Computed values

the calcium manganese silicide CaMn2Si2 in No. 139 (transition: Néel) was studied in PBE linear response, where its θ_CW (linear response) equals 1311 K.
Within r²SCAN linear response, cubic thallium manganese trichloride (transition: Néel) is found to have a θ_CW (linear response) of -225 K, a spin-wave bandwidth (linear response) of 22 meV and a spin-wave velocity (linear response) of 9.5 km/s. As measured, it has a Curie-Weiss temperature of -231 K (powder, fit above 160 K).
Within PBE linear response, Co3Al intermetallic in No. 225 (transition: Curie) is found to have a θ_CW (linear response) of 1292 K, a spin-wave bandwidth (linear response) of 968 meV and a spin-wave stiffness D from linear response of 606 meV Å².